## InGaZnO4 in P2/m, interstitial N, Ga and Zn ordered in rows, charge +2, spin 1/2, about Cs symmetry, nucleus: In with 6 O at 2.09 to 2.43 Å and 1 N at 2.20 Å, 2.2 Å from the atom with the most spin
HSE06 results
indium-115 quadrupole coupling constant eQV_zz/h: -152 MHz
asymmetry parameter η: 0.76
net spin within the atom's Voronoi cell: -0.003 electrons
s-projected spin magnetization within the atom's PAW sphere: -0.003 electrons
p-orbital spin population in the atom's PAW sphere: -0.005 electrons

## Al(CH₃)₃ adsorbed on Al-terminated RuAl(100) precovered with 22.3 Ru per nm², surface cell area 1.07 nm²
rev-vdW-DF2 results
remark: the program warned about an electronic state; an adsorbed state may be short-lived; it may split as it lands; the layer is metastable
d(Al_ads–Ru_surf), shortest: 2.48 angstrom
d(C_ads–Ru_surf), shortest: 2.15 angstrom
longest Al–C bond in the adsorbed species: 2.43 angstrom